Computed values

amorphous SiO2 with 4.1 OH per nm², H2O adsorbed on a full inhibitor layer of (dimethylamino)dimethyl(octyl)silane (bound by SiMe2(nOct)(NMe2) + H* → SiC10H23* + C2H7N; 2.8 per nm²), 1.45 nm² cell
functional: transition-state theory on optB88-vdW//r2SCAN+rVV10
remark: r2SCAN+rVV10 missed its lab check on layers' densities and losses; one patch of a glass that a learned potential made; the reference surface relaxed to a lower form; the slab has a lower form
Arrhenius activation energy for molecular desorption (250 °C): 0.30 eV
log10[k_des,mol (s⁻¹)] at 150 °C: 11.4
log10[k_des,mol (s⁻¹)] at 250 °C: 12.1
log10[k_des,mol (s⁻¹)] at 350 °C: 12.5
log10[k_des,mol (s⁻¹)] at 450 °C: 12.8